First-principles data

Crystal & Space group & Theory & Remark & E$_{f}$ [eV/atom] \\
\hline
CaCoF4 & I41/a & r2SCAN+rVV10 & - & -3.25 \\
ordered AlP$_{0.4}$As$_{0.2}$Sb$_{0.4}$ & Imm2 & r²SCAN & - & -0.48 \\
CsRbInBr$_{5}$ & Pmmm & HSE06 & - & -1.52 \\
TiTaW$_{4}$ & Cmmm & HSE06 & doubtful: it includes the strain energy of another functional's geometry & -0.07 \\